DFT results

| Formula | Method | Remark | Result |
|---|---|---|---|
| glassy Si$_{0.5}$Al$_{0.38}$B$_{0.12}$O$_x$N$_y$ (N/(N+O) = 0.14) | DFT (r2SCAN) | a learned potential made the glass | static dielectric constant 6.11 |
| amorphous Ta73Bi27 oxide | r2SCAN+rVV10 | a learned potential made the glass | density 8.174 g/cc; Young's modulus of elasticity 87.2 GPa; average coordination number of the cations 5.81; mean nearest-neighbour bond distance 2.069 Å; ΔE$_f$ -2.70 eV atom⁻¹ |
| glassy Si$_{0.83}$B$_{0.17}$O$_{1.915}$ | DFT (r2SCAN) | a learned potential made the glass | static dielectric constant 3.77 |
| amorphous Si41La30Al29 oxynitride with 20% N | hybrid DFT (HSE06) | a learned potential made the glass | calculated bandgap energy with band tails included 4.38 eV |